First-principles data

PBEsol on HSE06+D3(BJ) geometries gives the mean line of the regular Sn atoms inside the SnO in a stack of amorphous Al2O3 on SnO(001) (remark: one small model of the interface) a standard deviation over atoms of the initial-state Sn 3d shift of 0.06 eV.